Computed values

formula & symmetry & case & theory & calculated band gap [eV] \\
\hline
AuSrBaP & F-43m & - & EV93 & 0.83 \\
AlCuNi & Imma & keeping the TiCuAl lattice & HSE06 & 0.00 \\